gallium zinc oxide (amorphous, 1 Ga per 2 Zn), O atom (neighbours Ga at 1.80 Å (which has 4 O), Ga at 1.84 Å (5 O), Zn at 2.01 Å (4 O)), defect-free, melt-quenched sample 4, broadened by 1 eV, energy scale aligned to the experimental peak of ZnO; r²SCAN with half a core hole (remark: such values missed their lab check; a learned potential made the glass); E_peak (O K-edge XAS, peak 5 of 5) 543.7 eV
clean (0001) surface of ruthenium, band of the bend of CH bonded to two C, Pt and Ru (the 8th highest in wavenumber of 8 such; 2 modes per cell) at the reacting site after the step Pt(MeCp)Me3 → C9H15Pt* + H* (Pt(MeCp)Me3 dissociates at a C-H bond of the ring's methyl), 1.0 nm² surface cell; r²SCAN+rVV10 (remark: not checked against measurements; the product may have lower forms); I_IR per cell (E ⊥ surface) 14 km/mol
thermal ALD of MoSi2 on Si-terminated hexagonal MoSi2(10-11) from Mo((CH3)3CN)2(N(CH3)2)2, then SiCl4, then H2, doses: 10 Pa for 2 s then 100 Pa for 10 s then 100 Pa for 10 s, with 5 s purges; a mean-field microkinetic model on optB88-vdW//rev-vdW-DF2 (worse than guessing on published processes) (remark: this model missed its lab check; growth from the precursor alone may be false; the model has no sink for the precursor's carbon, so any that stays limits growth; some by-products' volatility is assumed; saturation is unsure, as dense layers rebuild the surface; no growth of MoSi2, with solid Si3N4 favoured; that may be false, as this functional puts deposition too far uphill; not yet steady); net Mo GPC at 300 °C 0.011 atoms/nm²; net Si GPC at 300 °C 0.028 atoms/nm²
C2H6(ads) → 2 CH3(ads) on W(110); harmonic transition-state theory on optB88-vdW//rev-vdW-DF2 (remark: the same calculation in rev-vdW-DF2 missed its lab check on barriers; only an estimate, as no saddle converged); base-10 logarithm of the forward reaction rate constant in s⁻¹ at 200 °C -0.8; base-10 logarithm of the forward reaction rate constant in s⁻¹ at 300 °C 1.6; base-10 logarithm of the forward reaction rate constant in s⁻¹ at 400 °C 3.3; log10 of the reverse rate constant in s⁻¹ at 300 °C, per site at unit coverages -4.3; log10 of the reaction probability per incident gas molecule at 300 °C -10.1